Computed values

formula & space group & system & method & remark & emission bandwidth at 300 K for electron capture by a center of charge 0 [eV] \\
\hline
cubic GaAl3P4 & P-43m, No. 215 & point defect Si(P), ordered alloy & HSE06 hybrid DFT & not checked against measurements & 0.35 \\